DFT results

| formula | space group | functional | remark | direction-averaged hole mass m_h (harmonic mean) [m_e] |
|---|---|---|---|---|
| Rb2MgCl2Br2 | I4/mmm | r2SCAN | - | 1.961 |
| In2Ga3P3S3 | Pmm2 | AM05 | - | 0.890 |
| Ca2IrH5 | I4mm | r2SCAN | - | 1.021 |
| BaCdPH | P63mc | mBJ | - | 0.404 |
| K3VO4 | Imm2 | LDA | - | 2.558 |
| ordered K0.5Li0.5BeSb | P-3m1 | mBEEF | - | 0.304 |
| HgPbS2 | P-4m2 | AM05 | doubtful | 1.039 |
| Y2Sc2AlN5 | Immm | r2SCAN | - | 0.397 |
| AgIn2S3I | Cm | r2SCAN | doubtful | 1.258 |
| Ag2GaBS4 | I-4 | HSE06 | - | 0.811 |
| Cs2TeCl4I2 | I4/m | r2SCAN | - | 2.013 |
| Mo4Se5Te3 | P3m1 | r2SCAN+rVV10 | - | 1.299 |